Mn-Co-Ni compound MnCoNi$_{6}$ (space group P4/mmm, no. 123), +3% axial strain in the [001] direction; LDA; density of states within about 0.2 eV of the Fermi level: 1.294 states/eV per atom; spin polarisation near the Fermi level: -59.25 %; largest spin moment on one atom: 3.130 μB
Hg3Bi2 (space group Pn-3m), on the lattice of Sn3Bi2; LDA (remark: doubtful); density of states within about 0.2 eV of the Fermi level: 0.615 states/eV per atom
ruthenium mercury silicide (Ru$_{2}$HgSi) (space group P4/mmm, no. 123); PBE; density of states within about 0.2 eV of the Fermi level: 1.069 states/eV per atom; mean Fermi velocity: 3.154 10⁵ m/s
chromium telluride (CrTe$_{2}$), freestanding sheet, uniaxial ΔL/L$_{0}$ = +2% along the in-plane direction orthogonal to a shortest lattice vector; PBEsol; density of states within about 0.2 eV of the Fermi level: 0.637 states/eV per atom; spin polarisation near the Fermi level: 70.87 %; largest spin moment on one atom: 2.616 μB; uniaxial stress, positive in tension: 0.656 N/m
gold copper germanide (AuCuGe$_{2}$) (space group P$\bar{3}$m1, no. 164), -1% (10$\bar{1}$0) biaxial strain; PBE; density of states within about 0.2 eV of the Fermi level: 0.348 states/eV per atom; mean Fermi velocity: 9.972 10⁵ m/s; energy relative to the unstrained cell: 1.179 meV/atom; mean in-plane stress, positive in tension: -1.037 GPa
Ga$_{2}$Se$_{2}$Te (space group R3m, no. 160); LDA; density of states within about 0.2 eV of the Fermi level: 0.295 states/eV per atom
VSiC$_{2}$ (space group P3m1, no. 156); PBE; density of states within about 0.2 eV of the Fermi level: 0.436 states/eV per atom; shear modulus (Hill average): 94.44 GPa; Young's modulus (Hill average): 245.7 GPa; elastic constant C11: 370.4 GPa; elastic constant C12: 118.7 GPa; elastic constant C13: 126.5 GPa
Ga3Pb2S2 (space group R-3m); SCAN; density of states within about 0.2 eV of the Fermi level: 0.537 states/eV per atom
TaScSe₂Te₂ (space group P3m1); rev-vdW-DF2 (remark: doubtful: the k-mesh, or the interpolation on it, may be too coarse); density of states within about 0.2 eV of the Fermi level: 0.650 states/eV per atom
lead zinc telluride (PbZnTe$_{2}$) (space group R$\bar{3}$m, no. 166), same cell size and shape as CdZnTe$_{2}$; r2SCAN; density of states within about 0.2 eV of the Fermi level: 0.143 states/eV per atom
PbSn (space group R-3m), started as R3m; r2SCAN+rVV10 (remark: doubtful); density of states within about 0.2 eV of the Fermi level: 0.491 states/eV per atom; mean Fermi velocity: 15.70 10⁵ m/s
zirconium nickel silicide (ZrNiSi$_{2}$) (space group Pmn2$_{1}$, no. 31), +1.6% (001) biaxial strain, out-of-plane dimension fixed; PBE+rVV10L; density of states within about 0.2 eV of the Fermi level: 0.296 states/eV per atom
karelianite (V$_{2}$O$_{3}$); PW91 (remark: doubtful); density of states within about 0.2 eV of the Fermi level: 0.319 states/eV per atom; spin polarisation near the Fermi level: 41.83 %
V-Pt compound VPt$_{3}$ (space group Pm$\bar{3}$m, no. 221); PBEsol; density of states within about 0.2 eV of the Fermi level: 1.075 states/eV per atom; mean Fermi velocity: 2.662 10⁵ m/s; spin polarisation near the Fermi level: 72.76 %; shear modulus (Hill average): 125.2 GPa; Young's modulus (Hill average): 326.1 GPa; elastic constant C11: 397.4 GPa
lead niobium titanium oxide (Pb$_{2}$NbTiO$_{6}$) (space group R3m, no. 160); r2SCAN+rVV10; density of states within about 0.2 eV of the Fermi level: 0.264 states/eV per atom
Zr4Al3 (space group P6/mmm), +2.4% biaxial strain in the (0001) plane, other dimensions held; PBEsol; density of states within about 0.2 eV of the Fermi level: 0.515 states/eV per atom; energy relative to the unstrained cell: 18.66 meV/atom; mean in-plane stress, positive in tension: 6.077 GPa
ZrTi3N4 (space group C2/m); r2SCAN; density of states within about 0.2 eV of the Fermi level: 0.394 states/eV per atom
Au-In compound Au$_{2}$In (space group P6$_{3}$/mmc, no. 194); optB86b-vdW; density of states within about 0.2 eV of the Fermi level: 0.276 states/eV per atom
hcp Sn; PBE+rVV10L; density of states within about 0.2 eV of the Fermi level: 0.522 states/eV per atom
delta′-NbN (space group P63/mmc); LDA; density of states within about 0.2 eV of the Fermi level: 0.299 states/eV per atom; energy relative to the I41md structure: 122.7 meV/atom
ordered MnSe$_{0.5}$Te$_{0.5}$ (space group P$\bar{6}$m2, no. 187); PBE (remark: not the ground state; doubtful); density of states within about 0.2 eV of the Fermi level: 0.621 states/eV per atom
W5Mo2 (space group I4/mmm), -1.2% biaxial strain in the (001) plane; PBEsol; density of states within about 0.2 eV of the Fermi level: 0.503 states/eV per atom; energy relative to the unstrained cell: 8.449 meV/atom; mean in-plane stress, positive in tension: -7.217 GPa
Sn$_{4}$Ge$_{3}$Pb$_{3}$ (space group Imm2, no. 44); revTPSS; density of states within about 0.2 eV of the Fermi level: 0.199 states/eV per atom
ordered Si$_{2.5}$Ge$_{0.5}$C$_{2}$ (space group I$\bar{4}$m2, no. 119), +1.5% strain along [001], no Poisson relaxation; LDA; density of states within about 0.2 eV of the Fermi level: 0.139 states/eV per atom
Cu-Pt-Ni compound Cu$_{5}$Pt$_{3}$Ni$_{2}$ (space group P2/m, no. 10); PBE (remark: doubtful); density of states within about 0.2 eV of the Fermi level: 1.008 states/eV per atom
tantalum nitride (TaN) (space group P6$_{3}$mc, no. 186); WC; density of states within about 0.2 eV of the Fermi level: 0.216 states/eV per atom; mean Fermi velocity: 3.084 10⁵ m/s
TiCrCSi (space group R3m, no. 160); WC; density of states within about 0.2 eV of the Fermi level: 0.964 states/eV per atom; mean Fermi velocity: 2.333 10⁵ m/s
Ni$_{6}$GeSi$_{2}$ (space group P$\bar{6}$2m, no. 189); LDA; density of states within about 0.2 eV of the Fermi level: 0.387 states/eV per atom
ruthenium zirconium nickel silicide (RuZr$_{3}$Ni$_{2}$Si$_{3}$) (space group P3m1, no. 156); PBEsol (remark: doubtful); density of states within about 0.2 eV of the Fermi level: 0.245 states/eV per atom
antiperovskite ZnCo$_{3}$C, same cell size and shape as MgCo$_{3}$C; SCAN; density of states within about 0.2 eV of the Fermi level: 0.632 states/eV per atom; spin polarisation near the Fermi level: -48.65 %; largest spin moment on one atom: 1.611 μB
CuAu-I-type MnPd; RPBE (remark: not the ground state); density of states within about 0.2 eV of the Fermi level: 0.395 states/eV per atom; mean Fermi velocity: 6.108 10⁵ m/s; spin polarisation near the Fermi level: -35.49 %; largest spin moment on one atom: 3.992 μB; vs measured: MnPd (CuAuI type, P4/mmm): ordered moment = 4.4 μB (for Mn, 298 K, neutron diffraction)
Rh-Al compound RhAl$_{5}$ (space group Amm2, no. 38), +3% strain along [010], no Poisson relaxation; PW91; density of states within about 0.2 eV of the Fermi level: 0.396 states/eV per atom